Calculated properties

| formula | space group | case | functional | result |
|---|---|---|---|---|
| TaNb₅W₂ (100) surface | I4/mmm | d_slab = 11.4 Å | DFT-HSE06 | average DOS within approximately ±0.2 eV of the Fermi level 0.780 states/eV per atom |
| DyNiIn₂ (001) surface | Cmcm | d_slab = 3.7 Å | MS-PBEl | average DOS within approximately ±0.2 eV of the Fermi level 1.677 states/eV per atom; spin polarization near the Fermi level -32.52 %; maximum site-projected spin moment 4.447 μ_B |
| Co₂CuSn₄ | R-3m | - | vdW-DF3-opt1 | average DOS within approximately ±0.2 eV of the Fermi level 0.551 states/eV per atom |
| HfZrZn₄ (100) surface | Immm | d_slab = 4.3 Å | r2SCAN+SOC | average DOS within approximately ±0.2 eV of the Fermi level 1.201 states/eV per atom |